Relaxed structures from a DFT study of O on C's site at the Lomer edge dislocation in C (Fd-3m)

They can include metastable forms and reference structures, such as a clean host or a free molecule. Learned potentials proposed many of the starting structures, and made any amorphous part.

The defect in the dipole's cell (C559O), relaxed in r2SCAN:
560
Lattice="12.608 -12.6352 -1.2587 12.6073 12.6352 1.2585 0 0 10.0687" pbc="T T T"
C 12.603 -11.273 -0.001
C 13.978 -10.379 -0.001
C 11.466 -10.336 -0.001
C 12.908 -7.664 0
C 15.446 -7.687 -0.001
C 7.971 -7.57 0
C 10.435 -7.63 0
C 11.687 -6.755 0
C 14.191 -6.768 0
C 16.754 -6.782 -0.001
C 6.72 -6.735 0
C 9.221 -6.741 0
C 5.481 -4.229 -0.001
C 7.963 -4.23 -0.001
C 10.401 -4.129 0
C 12.873 -4.061 0.003
C 15.422 -4.029 0.001
C 18.032 -3.982 -0.003
C 20.654 -3.99 -0.01
C 6.722 -3.432 -0.001
C 4.309 -3.302 -0.001
C 9.135 -3.303 -0.001
C 11.561 -3.186 0
C 14.076 -3.135 0.004
C 16.663 -3.091 0.002
C 22.016 -3.093 -0.003
C 19.362 -3.032 -0.011
C 5.921 -0.847 -0.001
C 7.52 -0.847 -0.001
C 0.979 -0.471 -0.001
C 3.493 -0.545 -0.001
C 9.946 -0.544 -0.001
C 12.458 -0.466 -0.001
C 14.997 -0.413 0.002
C 23.659 -0.424 -0.001
C 17.647 -0.339 0.019
C 21.051 -0.316 0
C 19.374 -2.12 1.226
C 15.834 1.536 1.203
C 14.538 2.345 1.24
C 12.463 -12.16 1.258
C 14.063 -9.484 1.258
C 11.556 -9.443 1.258
C 12.865 -8.561 1.258
C 15.411 -8.6 1.258
C 10.397 -8.5 1.258
C 6.72 -5.899 1.258
C 9.222 -5.893 1.258
C 11.689 -5.871 1.258
C 14.194 -5.859 1.258
C 16.757 -5.854 1.258
C 19.334 -5.854 1.257
C 5.468 -5.065 1.258
C 7.975 -5.066 1.258
C 10.436 -5 1.258
C 12.913 -4.96 1.259
C 15.451 -4.943 1.259
C 18.043 -4.911 1.258
C 6.721 -2.624 1.258
C 4.375 -2.436 1.258
C 9.068 -2.436 1.258
C 11.47 -2.293 1.258
C 13.993 -2.232 1.268
C 16.625 -2.184 1.262
C 22.082 -2.187 1.257
C 5.635 -1.674 1.258
C 7.807 -1.674 1.258
C 3.313 -1.432 1.258
C 10.128 -1.43 1.258
C 12.603 -1.349 1.259
C 15.17 -1.272 1.266
C 23.52 -1.31 1.258
C 17.864 -1.234 1.273
C 20.882 -1.203 1.254
C 5.165 1.189 1.258
C 8.271 1.19 1.258
C 2.531 1.311 1.258
C 10.898 1.317 1.257
C 13.418 1.381 1.252
C 22.734 1.434 1.258
C 18.226 1.641 1.269
C 20.414 1.677 1.26
C 6.719 2.074 1.258
C 3.973 2.185 1.258
C 9.463 2.187 1.258
C 12.056 2.265 1.256
C 16.97 2.436 1.27
C 21.673 2.441 1.255
C 19.312 2.612 1.263
C 5.427 4.903 1.258
C 8.016 4.903 1.257
C 10.602 4.949 1.257
C 13.134 4.981 1.256
C 15.61 5.012 1.257
C 18.072 5.067 1.259
C 6.724 5.843 1.257
C 9.299 5.851 1.257
C 11.857 5.871 1.257
C 14.36 5.884 1.257
C 16.826 5.898 1.258
C 15.652 8.506 1.258
C 10.642 8.602 1.257
C 13.185 8.568 1.258
C 14.493 9.448 1.258
C 11.988 9.489 1.258
C 12.603 -11.273 2.516
C 13.978 -10.379 2.516
C 11.466 -10.336 2.516
C 12.909 -7.664 2.516
C 15.446 -7.687 2.516
C 7.971 -7.57 2.516
C 10.435 -7.63 2.516
C 11.687 -6.755 2.516
C 14.191 -6.768 2.516
C 16.754 -6.782 2.516
C 6.719 -6.735 2.516
C 9.221 -6.741 2.516
C 5.481 -4.229 2.517
C 7.963 -4.23 2.517
C 10.401 -4.129 2.517
C 12.873 -4.061 2.516
C 15.424 -4.028 2.516
C 18.033 -3.979 2.516
C 20.651 -3.985 2.516
C 6.722 -3.432 2.517
C 4.309 -3.302 2.517
C 9.135 -3.302 2.517
C 11.561 -3.186 2.517
C 14.075 -3.136 2.516
C 16.667 -3.089 2.516
C 22.015 -3.092 2.516
C 19.358 -3.02 2.516
C 5.92 -0.847 2.517
C 7.519 -0.847 2.517
C 0.979 -0.471 2.517
C 3.493 -0.545 2.517
C 9.942 -0.543 2.517
C 12.442 -0.461 2.517
C 17.887 -0.498 2.516
C 14.944 -0.379 2.516
C 23.661 -0.424 2.516
C 21.048 -0.318 2.516
C 4.997 0.312 2.517
C 8.44 0.313 2.517
C 2.39 0.427 2.517
C 11.04 0.432 2.517
C 13.552 0.493 2.517
C 22.555 0.543 2.516
O 15.868 0.756 2.516
C 18.536 0.785 2.516
C 20.149 0.862 2.516
C 6.719 2.998 2.517
C 4.04 3.09 2.517
C 9.396 3.091 2.517
C 11.974 3.16 2.517
C 14.467 3.223 2.517
C 16.904 3.31 2.516
C 21.739 3.305 2.516
C 19.319 3.426 2.516
C 5.408 3.97 2.517
C 8.032 3.97 2.517
C 10.633 4.038 2.516
C 13.169 4.09 2.516
C 15.641 4.145 2.516
C 18.082 4.231 2.516
C 20.564 4.227 2.516
C 16.827 6.745 2.516
C 9.301 6.778 2.516
C 11.859 6.777 2.516
C 14.363 6.766 2.516
C 15.615 7.637 2.516
C 8.025 7.72 2.515
C 10.606 7.69 2.516
C 13.142 7.672 2.516
C 14.583 10.34 2.516
C 12.073 10.383 2.516
C 13.446 11.277 2.516
C 12.463 -12.16 3.775
C 14.063 -9.484 3.775
C 11.557 -9.442 3.775
C 12.866 -8.561 3.775
C 15.411 -8.6 3.775
C 10.398 -8.5 3.776
C 6.721 -5.9 3.775
C 9.222 -5.893 3.775
C 11.689 -5.871 3.775
C 14.194 -5.859 3.775
C 16.757 -5.854 3.775
C 19.334 -5.854 3.776
C 5.468 -5.065 3.775
C 7.975 -5.066 3.775
C 10.436 -5 3.775
C 12.913 -4.96 3.774
C 15.451 -4.943 3.774
C 18.043 -4.911 3.775
C 6.721 -2.624 3.775
C 4.375 -2.436 3.775
C 9.068 -2.436 3.775
C 11.47 -2.293 3.775
C 13.993 -2.232 3.765
C 16.625 -2.184 3.771
C 22.082 -2.187 3.776
C 19.374 -2.121 3.807
C 5.635 -1.674 3.775
C 7.807 -1.674 3.775
C 3.313 -1.432 3.775
C 10.128 -1.43 3.775
C 12.603 -1.349 3.774
C 15.17 -1.272 3.767
C 23.52 -1.31 3.775
C 17.864 -1.234 3.76
C 20.882 -1.203 3.779
C 5.165 1.189 3.775
C 8.271 1.19 3.775
C 2.531 1.311 3.775
C 10.898 1.317 3.776
C 13.418 1.381 3.781
C 22.734 1.434 3.775
C 15.834 1.536 3.83
C 18.226 1.641 3.763
C 20.414 1.677 3.772
C 6.719 2.074 3.775
C 3.973 2.185 3.775
C 9.462 2.187 3.776
C 12.056 2.265 3.777
C 14.538 2.345 3.793
C 16.97 2.436 3.763
C 21.673 2.441 3.777
C 19.312 2.612 3.77
C 5.427 4.903 3.775
C 8.016 4.903 3.775
C 10.601 4.95 3.776
C 13.133 4.981 3.777
C 15.61 5.012 3.776
C 18.072 5.067 3.774
C 6.724 5.843 3.775
C 9.299 5.851 3.775
C 11.856 5.871 3.776
C 14.36 5.884 3.776
C 16.826 5.898 3.775
C 15.652 8.506 3.775
C 10.641 8.603 3.775
C 13.185 8.568 3.775
C 14.493 9.448 3.775
C 11.988 9.489 3.775
C 12.604 -11.273 5.034
C 13.978 -10.379 5.034
C 11.467 -10.335 5.034
C 12.909 -7.664 5.033
C 15.446 -7.687 5.034
C 7.972 -7.57 5.033
C 10.435 -7.63 5.034
C 11.687 -6.755 5.033
C 14.191 -6.768 5.033
C 16.754 -6.782 5.034
C 6.72 -6.736 5.033
C 9.221 -6.741 5.033
C 5.481 -4.229 5.034
C 7.963 -4.23 5.034
C 10.401 -4.13 5.033
C 12.873 -4.061 5.03
C 15.422 -4.029 5.032
C 18.032 -3.982 5.036
C 20.654 -3.99 5.043
C 6.722 -3.432 5.034
C 4.309 -3.302 5.034
C 9.135 -3.303 5.034
C 11.561 -3.186 5.033
C 14.076 -3.135 5.029
C 16.663 -3.091 5.031
C 22.016 -3.093 5.036
C 19.362 -3.032 5.044
C 5.921 -0.847 5.034
C 7.52 -0.847 5.034
C 0.979 -0.471 5.034
C 3.493 -0.545 5.034
C 9.946 -0.544 5.034
C 12.458 -0.466 5.034
C 14.997 -0.413 5.031
C 23.659 -0.424 5.033
C 17.647 -0.339 5.014
C 21.051 -0.316 5.033
C 4.997 0.312 5.034
C 8.441 0.313 5.034
C 2.39 0.427 5.034
C 11.045 0.431 5.034
C 13.575 0.486 5.035
C 22.555 0.546 5.034
C 16.084 0.561 5.012
C 18.53 0.84 5.031
C 20.128 0.846 5.031
C 6.72 2.998 5.034
C 4.04 3.09 5.034
C 9.397 3.091 5.035
C 11.976 3.159 5.037
C 14.468 3.22 5.047
C 16.909 3.307 5.035
C 21.741 3.306 5.034
C 19.321 3.427 5.029
C 5.408 3.97 5.034
C 8.032 3.97 5.034
C 10.633 4.038 5.035
C 13.17 4.089 5.04
C 15.644 4.142 5.035
C 18.084 4.23 5.031
C 20.565 4.228 5.031
C 16.827 6.745 5.034
C 9.301 6.779 5.035
C 11.859 6.777 5.035
C 14.363 6.766 5.034
C 15.615 7.636 5.034
C 8.025 7.72 5.035
C 10.606 7.69 5.034
C 13.142 7.672 5.034
C 14.583 10.34 5.034
C 12.073 10.383 5.034
C 13.446 11.277 5.034
C 12.463 -12.159 6.292
C 14.063 -9.484 6.292
C 11.557 -9.442 6.292
C 12.866 -8.561 6.292
C 15.411 -8.6 6.292
C 10.398 -8.5 6.292
C 6.72 -5.9 6.292
C 9.222 -5.893 6.292
C 11.689 -5.871 6.291
C 14.193 -5.859 6.292
C 16.756 -5.854 6.292
C 19.334 -5.855 6.294
C 5.468 -5.065 6.292
C 7.975 -5.066 6.292
C 10.436 -5 6.292
C 12.913 -4.96 6.291
C 15.45 -4.943 6.292
C 18.041 -4.911 6.293
C 6.722 -2.624 6.292
C 4.375 -2.436 6.292
C 9.068 -2.437 6.292
C 11.469 -2.294 6.292
C 13.985 -2.246 6.29
C 16.595 -2.186 6.289
C 22.08 -2.186 6.293
C 19.349 -2.093 6.294
C 5.635 -1.674 6.292
C 7.807 -1.674 6.292
C 3.313 -1.432 6.292
C 10.129 -1.432 6.292
C 12.605 -1.355 6.292
C 15.147 -1.302 6.289
C 23.519 -1.308 6.292
C 17.787 -1.196 6.287
C 20.886 -1.194 6.293
C 5.165 1.189 6.292
C 8.273 1.19 6.293
C 2.531 1.311 6.292
C 10.905 1.314 6.293
C 13.438 1.37 6.294
C 15.913 1.446 6.289
C 22.736 1.435 6.292
C 18.24 1.669 6.29
C 20.413 1.674 6.291
C 6.719 2.074 6.292
C 3.973 2.185 6.292
C 9.465 2.186 6.293
C 12.064 2.261 6.293
C 14.571 2.311 6.295
C 16.981 2.44 6.291
C 21.674 2.439 6.292
C 19.325 2.622 6.291
C 5.427 4.903 6.293
C 8.016 4.903 6.293
C 10.602 4.949 6.293
C 13.135 4.98 6.295
C 15.613 5.01 6.294
C 18.073 5.067 6.292
C 6.724 5.843 6.293
C 9.3 5.851 6.293
C 11.857 5.871 6.294
C 14.362 5.883 6.293
C 16.827 5.898 6.292
C 15.652 8.506 6.292
C 10.642 8.603 6.293
C 13.185 8.568 6.293
C 14.493 9.448 6.292
C 11.988 9.489 6.293
C 12.604 -11.273 7.551
C 13.978 -10.379 7.551
C 11.467 -10.335 7.551
C 12.909 -7.664 7.551
C 15.446 -7.687 7.551
C 7.972 -7.57 7.552
C 10.436 -7.629 7.551
C 11.688 -6.754 7.551
C 14.191 -6.768 7.551
C 16.753 -6.783 7.551
C 6.72 -6.736 7.552
C 9.222 -6.741 7.551
C 5.481 -4.229 7.551
C 7.963 -4.23 7.551
C 10.4 -4.13 7.551
C 12.871 -4.064 7.551
C 15.418 -4.03 7.551
C 18.025 -3.977 7.551
C 20.651 -3.982 7.551
C 6.722 -3.432 7.551
C 4.309 -3.302 7.551
C 9.135 -3.303 7.551
C 11.56 -3.187 7.551
C 14.07 -3.142 7.551
C 16.657 -3.089 7.551
C 22.014 -3.091 7.551
C 19.343 -3.01 7.551
C 5.921 -0.847 7.551
C 7.521 -0.847 7.551
C 0.979 -0.471 7.551
C 3.493 -0.545 7.551
C 9.948 -0.544 7.551
C 12.463 -0.469 7.551
C 15.001 -0.42 7.551
C 23.66 -0.424 7.551
C 17.616 -0.318 7.551
C 21.051 -0.315 7.551
C 4.997 0.312 7.551
C 8.442 0.313 7.551
C 2.39 0.427 7.551
C 11.049 0.429 7.551
C 13.583 0.481 7.551
C 16.1 0.549 7.551
C 22.556 0.547 7.551
C 18.529 0.846 7.551
C 20.128 0.847 7.551
C 6.72 2.997 7.551
C 4.04 3.089 7.551
C 9.399 3.09 7.551
C 11.98 3.155 7.551
C 14.485 3.201 7.551
C 16.913 3.307 7.551
C 21.74 3.305 7.551
C 19.326 3.431 7.551
C 5.408 3.97 7.551
C 8.033 3.969 7.551
C 10.636 4.036 7.551
C 13.177 4.08 7.551
C 15.649 4.138 7.551
C 18.086 4.231 7.551
C 20.567 4.23 7.551
C 16.828 6.744 7.551
C 9.302 6.777 7.553
C 11.859 6.778 7.551
C 14.364 6.765 7.551
C 15.615 7.636 7.551
C 8.028 7.718 7.554
C 10.607 7.69 7.551
C 13.142 7.672 7.551
C 14.583 10.34 7.551
C 12.073 10.384 7.551
C 13.446 11.277 7.551
C 12.463 -12.16 8.809
C 14.063 -9.484 8.809
C 11.557 -9.442 8.809
C 12.866 -8.561 8.809
C 15.411 -8.6 8.809
C 10.398 -8.5 8.809
C 6.721 -5.9 8.81
C 9.223 -5.893 8.81
C 11.689 -5.871 8.81
C 14.193 -5.859 8.81
C 16.756 -5.854 8.809
C 19.334 -5.855 8.808
C 5.468 -5.065 8.809
C 7.975 -5.066 8.81
C 10.436 -5 8.81
C 12.913 -4.96 8.811
C 15.45 -4.943 8.81
C 18.041 -4.911 8.809
C 6.721 -2.624 8.809
C 4.375 -2.436 8.809
C 9.068 -2.437 8.809
C 11.469 -2.294 8.81
C 13.985 -2.246 8.811
C 16.595 -2.186 8.812
C 22.08 -2.186 8.809
C 19.349 -2.093 8.807
C 5.635 -1.674 8.809
C 7.807 -1.674 8.809
C 3.313 -1.432 8.809
C 10.129 -1.432 8.809
C 12.605 -1.355 8.81
C 15.147 -1.302 8.812
C 23.519 -1.308 8.809
C 17.787 -1.196 8.815
C 20.886 -1.194 8.809
C 5.165 1.189 8.809
C 8.273 1.19 8.809
C 2.531 1.311 8.809
C 10.905 1.314 8.809
C 13.438 1.37 8.807
C 15.913 1.446 8.813
C 22.736 1.435 8.81
C 18.24 1.669 8.811
C 20.413 1.674 8.811
C 6.719 2.074 8.809
C 3.973 2.185 8.809
C 9.465 2.186 8.809
C 12.064 2.261 8.808
C 14.571 2.311 8.807
C 16.981 2.44 8.81
C 21.674 2.439 8.81
C 19.325 2.622 8.811
C 5.427 4.903 8.809
C 8.017 4.902 8.809
C 10.603 4.948 8.809
C 13.135 4.98 8.806
C 15.613 5.01 8.808
C 18.073 5.067 8.81
C 6.724 5.842 8.809
C 9.302 5.849 8.809
C 11.858 5.87 8.808
C 14.362 5.883 8.808
C 16.827 5.897 8.809
C 15.652 8.506 8.809
C 10.641 8.603 8.809
C 13.185 8.568 8.809
C 14.493 9.448 8.809
C 11.988 9.489 8.809
C 4.997 0.312 10.068
C 8.441 0.313 10.068
C 2.39 0.427 10.068
C 11.045 0.431 10.067
C 13.575 0.486 10.066
C 22.555 0.546 10.068
C 16.084 0.561 10.089
C 18.53 0.84 10.07
C 20.128 0.846 10.071
C 6.72 2.997 10.068
C 4.04 3.089 10.068
C 9.397 3.09 10.067
C 11.976 3.159 10.065
C 14.468 3.22 10.055
C 16.909 3.307 10.067
C 21.741 3.306 10.068
C 19.321 3.427 10.072
C 5.408 3.97 10.068
C 8.032 3.97 10.068
C 10.634 4.037 10.067
C 13.17 4.088 10.062
C 15.644 4.142 10.066
C 18.084 4.23 10.071
C 20.565 4.228 10.07
C 16.827 6.745 10.068
C 9.302 6.776 10.065
C 11.86 6.777 10.067
C 14.363 6.765 10.067
C 15.615 7.636 10.068
C 8.028 7.718 10.065
C 10.607 7.69 10.067
C 13.142 7.672 10.067
C 14.583 10.34 10.068
C 12.073 10.384 10.068
C 13.446 11.277 10.068
